{"compound": "Bi3InTe6", "space_group": "Cmc21", "method": "r²SCAN+rVV10", "density [g/cm³]": 7.12}